Simulation summary

Formula & Space group & System & Functional & Remark & Result & observed \\
\hline
BN & Fmm2, #42 & C-for-N substitution, 1 in 12 & r2SCAN meta-GGA & - & computed max. energy gap near EF 2.083 eV; computed energy gap between occupied and unoccupied states 0.824 eV & undoped BN (phase not stated): band gap = 6.4 eV (300 K, indirect) \\
ordered Cd0.75Zn0.25S & P-43m, #215 & neutral Cd vacancy, 32-atom cell & WC & doubtful: the moment doesn't fit the electron count, so bands are partly filled on this k-mesh & M_tot per cell 0.889 μ_B; largest atomic spin magnetic moment 0.085 μ_B & - \\
ordered Ge0.5Si0.5O2 & C222_1, #20 & - & DFT (PBE) & - & electron effective mass m* 0.54 m_e & - \\
CGa2S & R3m, #160 & (11-20) facet, 10.5 Å film & DFT (PBEsol) & - & computed minimum direct energy gap 1.019 eV & - \\
PdZn & - & film, in (101) orientation,, about 9 Å thick & r2SCAN meta-GGA & - & computed energy gap 0.0 eV & - \\
Al3CuNi & P-3m1, #164 & - & DFT-LDA & - & DOS within ~0.4 eV of EF 0.201 states/eV per atom & - \\
Zr3Ru2WSi3 & Amm2 & - & DFT (PBE) & - & D_calc 8.442 g cm⁻³; mean nearest-neighbour distance 2.588 Å; cell length a 3.532 Å; lattice parameter b 11.89 Å; unit cell dimension c 6.968 Å; average distance between Ru and its 12 nearest neighbours 2.851 Å & - \\
Ca2F6Pb & P-3m1, #164 & - & DFT (PBE) & - & compression modulus 72 GPa & - \\
CCrMoN & P3m1, #156 & (11-20) facet, 8.4 Å film & DFT (PBE) & doubtful & γ_surf 2.3 J/m^2 & - \\
Ru4Ge3Si & R3 & - & r²SCAN0 & doubtful & computed max. energy gap near EF 1.530 eV; computed energy gap between occupied and unoccupied states 1.530 eV & - \\
HfMn3Fe3Si6 & P2 & - & DFT (PBEsol) & not the ground state & ΔEf -0.6 eV atom⁻¹ & - \\
InN3ScY & P3m1, #156 & neutral Sc vacancy (site 2 of 2), 36-atom cell & r2SCAN meta-GGA & doubtful: the moment doesn't fit the electron count, so bands are partly filled on this k-mesh & M_tot per cell 2.419 μ_B; largest atomic spin magnetic moment 0.319 μ_B & - \\
SnPb3Te4 & Pm-3m & - & SevenNet-l3i5 (machine-learned potential) & - & cell volume per atom 35 Å³ per atom & - \\
Be3Mn4OsTi8 & Pm-3m, #221 & - & r2SCAN meta-GGA & - & DOS within ~0.4 eV of EF 0.645 states/eV per atom & - \\
Hf3Zr4ON6 & P1 & far pair & r2SCAN meta-GGA & - & DOS within ~0.4 eV of EF 0.313 states/eV per atom & - \\
CSiZr2 & Pmc2_1, #26 & (0 1 0) facet, 5.0 Å film & DFT (PBEsol) & - & electron work function 4.1 eV & - \\